compound	symmetry	case	experimental value	theory	remark	result
zeta′-Au₅Sn	-	point defect Sc_Sn, sublattice concentration 1/4	-	SG4	-	electronic DOS in a window of about ±0.4 eV centered on the Fermi energy 0.311 states/eV per atom
La₂Mn₂CGe₂	C2/m, monoclinic	-	-	DFT (r2SCAN)	-	Debye temperature Θ_D from the average sound velocity 332.1 K
YLuSi₂	Pm, monoclinic	-	-	PET-MAD-S 1.6 (machine-learned potential)	-	volume 20.7 Å^3/atom
beta-W-type Nb₃In	-	point defect Zr_In, sublattice concentration 1/8	-	r²SCAN+SOC	-	electronic DOS in a window of about ±0.4 eV centered on the Fermi energy 1.120 states/eV per atom
Sc₂ZrIr₉	P4/mmm, tetragonal	point defect V_Ir⁰ (site 1 of 4), 24-atom supercell, elemental reference states	-	DFT-PBEsol	-	defect formation energy 2.60 eV
TlMnVBr6	P312	neutral H interstitial, 27-atom cell	-	DFT (r2SCAN)	-	maximum host-atom displacement 0.700 Å
Pt₅S₄Se₅Te	P3m1, trigonal	point defect S_Pt⁰ (site 4 of 5), 45-atom supercell	-	rVV10	-	electronic DOS in a window of about ±0.4 eV centered on the Fermi energy 0.316 states/eV per atom
HfZr₂Se₂Te₄	Cm, monoclinic	ultrathin sheet, 1 monolayer	-	DFT (r2SCAN)	-	ionization potential 4.93 eV
Ge₄SSe₂Te	Pm, monoclinic	ultrathin sheet, thickness of 2 layers	-	rVV10	-	energy of cleavage 0.53 J m⁻²
SrLaIr	P2₁/m, monoclinic	point defect Pt_Ir, sublattice concentration 1/8	-	r²SCAN+SOC	doubtful: it includes the strain energy of another functional's geometry	substitution energy -1.10 eV
(112̄0) Mg₃Y₄Bi surface	R3̄m, rhombohedral	10.6 Å thick layer	-	r²SCAN+SOC	doubtful: it includes the strain energy of another functional's geometry	surface energy 0.88 J m⁻²
Na₂LaO₆I	R3̄, rhombohedral	point defect F_O, sublattice concentration 1/18	-	DFT (r2SCAN)	-	substitution energy -1.04 eV
HfZr₃S₄Se₄	P3m1, trigonal	point defect V_Se⁰ (next to 1 Hf and 2 Zr), 36-atom supercell	-	HSE06+D3(BJ)	-	calculated widest DOS gap near the Fermi level E_F 1.617 eV; calculated energy separation between the highest filled and lowest empty states 0.000 eV
Mg₂Ga₂S₂Se₃	-	point defect Cl_S in a sheet, with 12.5% chlorine	-	DFT (r2SCAN)	-	vertical distance between the top and bottom atoms 12.47 Å; mean separation between the doped site and its nearest neighbour (NN) 2.579 Å; relative change in area per atom 1.020 %
(101̄0) Pt₅Ni surface	P6̄2m, hexagonal	16.3 Å thick layer	-	HISS	doubtful: the run may have ended in a false, metastable or unconverged electronic or spin state	magnetic moment 0.63 μB/atom
MnPt₃O₈	R3̄m, rhombohedral	-	-	PBEsol+SOC	not the ground state	calculated energy band gap 0.79 eV
(311) L12 Pt₃Ag surface	Pm3̄m, cubic	7.1 Å thick layer	-	SOGGA	doubtful: it includes the strain energy of another functional's geometry	surface energy 2.16 J m⁻²
(001) Ti₅MnPt₆ surface	Immm, orthorhombic	5.9 Å thick layer	-	DFT (r2SCAN)	doubtful	surface energy 2.19 J m⁻²
PdSe	P42/m	Hf substituting for Pd (site 1 of 3), 1 in 16	-	AM05	-	electronic DOS in a window of about ±0.4 eV centered on the Fermi energy 0.244 states/eV per atom
(110) WCoPt surface	Imm2, orthorhombic	10.9 Å thick layer	-	hybrid DFT (HSE06)	-	electronic DOS in a window of about ±0.2 eV centered on the Fermi energy 0.520 states/eV per atom
aluminum sulfide	I4₁md, tetragonal	point defect V_Al⁰, S-rich environment, 40 atoms per supercell	-	hybrid DFT (HSE06)	-	defect formation energy 2.02 eV
zirconium tungstate	C2/m, monoclinic	-	ZrW2O8 (cubic, P213): density = 5210 kg/m³	DFT-PBEsol	-	ρ_calc 5.217 g/cc; average nearest-neighbor distance 1.828 Å; unit-cell parameter a 9.674 Å; unit-cell parameter b 6.029 Å; average distance between W and its 4 nearest neighbours 1.806 Å
(101̄0) V₄In₂CN surface	P3̄m1, trigonal	12.9 Å thick layer	-	DFT-PBEsol	-	magnetic moment 0.09 μB/atom
Mg₃CoF₈	C2/m, monoclinic	-	-	DFT (LDA)	doubtful: the gap is so narrow that the bands may be crossed or inverted	calculated energy band gap 0.03 eV
(010) YWN₃ surface	C2/m, monoclinic	7.1 Å thick layer	-	HSE12s	-	calculated smallest direct gap 1.894 eV
Mo3S3SeTe2	Cm	-	-	r²SCAN+rVV10	-	hole eff. mass (directional harmonic avg.) 1.051 m_e
SrAu₂Ag₂	I4/mmm, tetragonal	point defect Pd_Ag, sublattice concentration 1/10	-	DFT-PBEsol	-	electronic DOS in a window of about ±0.4 eV centered on the Fermi energy 0.320 states/eV per atom
AgAu₇Sn₈Sb₈	P1, triclinic	-	-	PET-MAD-S 1.6 (machine-learned potential)	-	compression modulus 78 GPa
MnPtS₄	P2/m, monoclinic	-	-	SCAN+rVV10	-	volume 18.9 Å^3/atom
PtNi2PdGe2Si2	I4mm	-	-	PET-OMat-S (machine-learned potential)	-	compression modulus 144 GPa
Cd₃Zn₅S₅Se₃	Pm, monoclinic	point defect Mg_Zn (site 3 of 5), sublattice concentration 1/10	-	hybrid DFT (HSE06)	-	calculated widest DOS gap near the Fermi level E_F 2.136 eV; calculated energy separation between the highest filled and lowest empty states 2.136 eV
Au₄Ag₂Li₂Cd	C2/m, monoclinic	-	-	DFT-PBEsol	-	volume 16.4 Å^3/atom